First-principles data

Q: What does r2SCAN+rVV10 give for the Rh(100)/InP(110) interface, coincidence cell 4 (remark: this method failed a lab check: work of separation)?
A: The work of separation per unit area is 3.61 J m-2.

Task: estimate the HSE06 with r2SCAN's spin-orbit shift result for 1L-ZrS3/1L-TeO2.
Answer: calculated bandgap of TeO2 3.67 eV and calculated bandgap of ZrS3 2.01 eV

Q: What does r2SCAN+rVV10 with HSE06 band edges give for Ta5Si3(211) deposited on RbSmS2(10-14) (remark: this method failed a lab check: a barrier's change between two metals on one substrate; 4f levels left out)?
A: The Ec − EF at the interface is 0.363 eV and the EF − Ev at the interface is 2.73 eV.

Q: What does r2SCAN+rVV10 with HSE06 band edges give for PbS(100) on BeO(10-10)?
A: The hole barrier from PbS into BeO is 3.66 eV and the electron barrier from BeO into PbS is -5.49 eV.

Q: What does r2SCAN+rVV10 give for the AlB2-type YSi2(10-10)/Mo3B2(100) interface?
A: The work of separation per unit area is 4.18 J m-2, the shortest nearest-neighbor distance across the interface is 2.05 Å and the work function difference (YSi2 minus Mo3B2) is 0.695 eV.

Task: estimate the r2SCAN+rVV10 with HSE06 band edges result for CdZnTe2(112) [zincblende (110)] on Y2O3(110).
Answer: hole barrier from CdZnTe2 into Y2O3 2.35 eV and electron barrier from Y2O3 into CdZnTe2 -1.80 eV

Q: What does r2SCAN+rVV10 give for the V3B2(100)/ScTe(10-11) interface?
A: The work of separation per unit area is 2.90 J m-2, the shortest nearest-neighbor distance across the interface is 2.35 Å and the work function difference (V3B2 minus ScTe) is 0.0921 eV.

Q: What does r2SCAN+rVV10 give for P2/c Lu2WO6(001) on Ama2 Sr2GeSe4(100), fit 2?
A: The work of separation per unit area is 1.06 J m-2, the shortest nearest-neighbor distance across the interface is 2.42 Å and the interfacial dipole is 0.170 eV.

Task: estimate the r2SCAN+rVV10 with HSE06 band edges result for Zr3GeO8(101) on CuAlS2(101), coincidence cell 2.
Answer: hole barrier from Zr3GeO8 into CuAlS2 -3.15 eV and electron barrier from CuAlS2 into Zr3GeO8 -0.566 eV

Q: What does r2SCAN+rVV10 with HSE06 band edges give for Imm2 Cu2SnTe3(101) on P42/nmc HfO2(101), fit 2 (remark: this method failed a lab check: a barrier's change between two metals on one substrate)?
A: The Ec − EF at the interface is 2.28 eV and the EF − Ev at the interface is 4.02 eV.

Task: estimate the r2SCAN+rVV10 result for monolayer SnS on PdTe2.
Answer: work of adhesion W_adh for rigid separation 0.396 J m-2, interface distance d 3.13 Å, contact work function 4.81 eV and ΔE_vac on adding the sheet -0.425 eV

Task: estimate the r2SCAN with HSE06 band edges result for Lu3Ni on amorphous HfSiO4 (remark: a learned potential made the glass; doubtful).
Answer: EF − Ev at the interface 5.09 eV

Q: What does r2SCAN+rVV10 give for the ZrGeTe4(010)/AlInP2(100) [zincblende (110)] interface, coincidence cell 3?
A: The work of separation per unit area is 0.185 J m-2, the shortest nearest-neighbor distance across the interface is 2.57 Å and the interfacial dipole is -0.0140 eV.

Q: What does HSE06 with spin-orbit coupling where it matters, averaged at 300 K, over all directions give for the thallium indium gallium selenide TlInGa2Se4 [I422, #97]?
A: The avg. mh* at the HSE06 level is 0.54 m_e.

Task: estimate the r2SCAN+rVV10 result for P63/mmc Cd(0001) on R-3m YOF(0001).
Answer: shortest nearest-neighbor distance across the interface 2.85 Å and interfacial dipole 0.416 eV

Q: What does r2SCAN+rVV10 give for the HfB12(100)/RuAl(100) interface, coincidence cell 4?
A: The work of separation per unit area is 5.76 J m-2, the shortest nearest-neighbor distance across the interface is 2.00 Å and the work function difference (HfB12 minus RuAl) is -0.457 eV.

Q: What does r2SCAN+rVV10 give for the WSe2(0001)/Nb2O5(100) interface?
A: The work of separation per unit area is 0.402 J m-2, the shortest nearest-neighbor distance across the interface is 3.09 Å and the interfacial dipole is -0.324 eV.

Task: estimate the r2SCAN+rVV10 with HSE06 band edges result for LaAsTe(101) on BaBiO3(010).
Answer: hole barrier from LaAsTe into BaBiO3 0.173 eV and electron barrier from BaBiO3 into LaAsTe 0.0401 eV

Task: estimate the r2SCAN+rVV10 with HSE06 band edges result for La2O2Te(101) on Ba3As14(010).
Answer: hole barrier from La2O2Te into Ba3As14 0.762 eV and electron barrier from Ba3As14 into La2O2Te 1.62 eV

Task: estimate the r2SCAN+rVV10 result for Fm-3m Li2O(111) on I-4m2 KGa3(110).
Answer: work of separation per unit area 0.413 J m-2, shortest nearest-neighbor distance across the interface 2.03 Å and interfacial dipole -1.21 eV

Q: What does r2SCAN+rVV10 with HSE06 band edges give for Ni(111) on ZnWO4(010) (wolframite structure)?
A: The Ec − EF at the interface is 0.630 eV.

Task: estimate the r2SCAN+rVV10 result for the Pt(111)/corundum-structured In2O3(0001) interface (remark: this method failed a lab check: a work of adhesion's change between two substrates).
Answer: interface separation energy 1.30 J m-2, adhesion work (no more than twice the surface energy of the metal) 1.30 J m-2 and contact angle 112 degrees

Q: What does r2SCAN give for Ti deposited on AlAs(001)?
A: The interface energy is -0.239 J m-2.

Q: What does r2SCAN+rVV10 give for Pnma LaFeO3(110) on P63/mmc WSe2(0001)?
A: The work of separation per unit area is 0.369 J m-2, the shortest nearest-neighbor distance across the interface is 3.14 Å and the interfacial dipole is -0.0507 eV.